DFT results

Al_S point defect in suspended monolayer 2H-MoS2 / r2SCAN+rVV10 / q at EF = E_VBM + Eg/2: 0.00 e
Ru_W point defect in suspended monolayer 2H-WSe2 / r2SCAN+rVV10 / q at EF = E_VBM + Eg/2: 0.00 e